DFT results

crystal  system  method  remark  off-normal angle of the HfCl<sub>2</sub>O trajectory as it gets clear of the surface [degrees]  in-plane COM kinetic energy of the outgoing HfCl<sub>2</sub>O as it escapes the surface [eV]  E<sub>kin</sub> (rot. + vib.) of the outgoing HfCl<sub>2</sub>O as it escapes the surface [eV]  slab kinetic energy at the moment of HfCl<sub>2</sub>O escape [eV]  Δr<sub>max</sub> of the slab atoms as the ejected HfCl<sub>2</sub>O comes clear [angstrom]
m-HfO<sub>2</sub>(-111) surface, modified from bare by replacing O with 2 Cl (5.3 nm⁻²)  recoil ejection of HfCl2 from the surface, Hf at z<sub>top</sub> − 5.73 Å (z<sub>top</sub> = highest atom), HfCl<sub>2</sub> kicked as one unit along the outward normal with its shared ligands, bonded to the surface via 4 Hf-O and 2 Cl-Hf, A = 1.31 nm², T = 0 K, 19.99 eV recoil, single trajectory  r2SCAN molecular dynamics  may be off, as the trajectory didn't conserve energy well  18  0.22  0.48  5.79  2.35